Calculated properties

r2SCAN on r2SCAN+rVV10 geometries predicts that a C atom (in C6H6N; bonded to 2 C and N) of the adsorbed product of the step OH* + aniline → NHPh* + H2O on amorphous SiO2 with 4.1 OH per nm² (coverage 0.69 per nm²) (remark: one small patch, and a learned potential made the glass; the surface is metastable, as it has a lower form; the product may have lower forms) has a Bader charge of C (ground state) of 0.36 e, a Bader charge of C (with the core hole, counting its charge) of -0.82 e and an adsorbate's gain of Bader electrons with the core hole (which overstates the charge transfer) of 0.10.
r2SCAN on r2SCAN+rVV10 geometries predicts that a C atom (bonded to 3 H and Si; one of 3 alike) of intact adsorbed SiMe3(OMe) on bare Mo(110) slab (coverage 0.89 per nm²) has a Bader charge of C (ground state) of -0.73 e and a range of the initial-state C 1s shifts over the like atoms (highest less lowest) of 0.28 eV.
r2SCAN on r2SCAN+rVV10 geometries gives a C atom (in CH4Al; bonded to 3 H and Al) of reacted AlMe (turned into CH4Al (with H from the slab, on O)) on hydroxylated α-Al2O3(0001), with 15.3 bridging OH per nm² (coverage 0.73 per nm²) (remark: other products may be lower) a Bader charge of C (ground state) of -0.70 e, a Bader charge of C (with the core hole, counting its charge) of -1.34 e and an adsorbate's gain of Bader electrons with the core hole (which overstates the charge transfer) of 0.11.
DFT (r2SCAN) predicts that the Hᵢ-C_O complex in monoclinic HfO₂ (charge +1, on the O site with 3 Hf at 2.04 to 2.14 Å, atom: C with 1 H at 1.09 Å, 1 O at 1.53 Å and 3 Hf at 2.18 to 2.84 Å, part of the defect) has a Bader charge of C (ground state) of -0.51 e.
r2SCAN on r2SCAN+rVV10 geometries predicts that a C atom (bonded to H and 2 C, and to 2 Ru of the surface; one of 2 alike) of intact adsorbed RuCp2 on bare Ru(0001) slab (coverage 0.99 per nm²) (remark: partly dissociated, with a bond stretched by over 18%; at best metastable, as a reacted form is lower) has a Bader charge of C (ground state) of -0.17 e, a Bader charge of C (with the core hole, counting its charge) of -1.09 e and an adsorbate's gain of Bader electrons with the core hole (which overstates the charge transfer) of 0.89.